First-principles data

At the DFT-r2SCAN level, the (101) surface of AgCa2 [I4/mcm, #140] (t_film = 12.2 Å) shows a work function of 2.83 eV.
At the DFT-HSE06 level, the (110) surface of IrTaSi [Pnma, #62] (t_film = 6.5 Å) shows a work function of 4.53 eV.
At the DFT-HSE06 level, the (100) surface of Ce2Pd2Pb [P4/mbm] (3.9 Å film) shows a work function of 3.34 eV.
At the DFT-PBEsol level, the (010) surface of Sn2Pd2La [C2/m, #12] (t_film = 10.2 Å) shows a work function of 3.98 eV.
At the DFT-PBEsol level, the (010) surface of Au4Pd3 [Immm, #71] (t_film = 3.9 Å) shows a work function of 5.35 eV.
According to HSE12s, the (001) surface of Pd2PtHf [Cmcm, #63] (t_film = 6.9 Å) has a work function of 5.01 eV.
At the optB88-vdW level, the (110) surface of CuGeP2 [I-42d, #122] (t_film = 7.5 Å) shows a work function of 5.14 eV.
According to vdW-DF2, a nanosheet of NbS2 (niobium disulfide) [R3m, #160] (N = 2 layers) has a work function of 5.70 eV.
According to r²SCAN+SOC, a film, in (0001) orientation, of Hf2Se (dihafnium selenide) (around 12 angstroms thick, outermost hafnium swapped out for zirconium) has a work function of 4.17 eV.
According to DFT-r2SCAN, the (100) surface of Al2BP2As [I-4m2] (5.5 Å film) (remark: doubtful) has a work function of 5.34 eV.
At the DFT (LDA) level, a film, in (001) orientation, of Sc5Si2Te2 (thickness t ≈ 11 Å (ordered-cell indices), Y substitution at the outermost Sc sites) shows a work function of 2.84 eV.
At the SG4 level, the (100) surface of TiTa2Nb2 [C2/m] (6.7 Å film) shows a work function of 3.83 eV.
According to v2-sregTM, a nanosheet of GeSbTe3 has a work function of 4.99 eV.
According to DFT-HSE06, the (100) surface of SrLa4Pt4 [I4/m] (19.1 Å film) has a work function of 2.90 eV.
At the DFT-HSE06 level, the (110) surface of W2NbGe2Si4 [I4mm, #107] (t_film = 9.2 Å) shows a work function of 4.24 eV.
At the DFT (LDA) level, the (110) surface of GaCoIrSc [F-43m, #216] (t_film = 6.4 Å) shows a work function of 4.11 eV.
At the DFT (LDA) level, the (101) surface of CuNi5 [P4/mmm, #123] (t_film = 7.2 Å) shows a work function of 4.57 eV.
At the DFT (LDA) level, the (11-20) surface of HfNi2As2 [P-3m1] (5.9 Å film) shows a work function of 4.87 eV.
According to DFT-HSE06, a (100) film of IrNi3B2 (about 11 Å thick ({111} on the underlying cubic axes), with Rh for the outermost Ir) has a work function of 5.03 eV.
At the r²SCAN+D3(BJ)-ATM level, the (110) surface of Al4Ir5W [P4/mmm, #123] (t_film = 8.2 Å) shows a work function of 5.08 eV.
According to DFT-HSE06, the (11-20) surface of GaPtBa2 [R3m, #160] (t_film = 4.5 Å) has a work function of 2.38 eV.
At the DFT-HSE06 level, the (110) surface of SnAgMg [F-43m, #216] (t_film = 4.6 Å) shows a work function of 4.19 eV.
According to BEEF-vdW, a film, in (001) orientation, of Pt2Ta (around 10 angstroms thick, outermost platinum swapped out for palladium) has a work function of 4.95 eV.
According to DFT-HSE06, the (110) surface of La2RuPd [Fm-3m] (12.6 Å film) has a work function of 3.02 eV.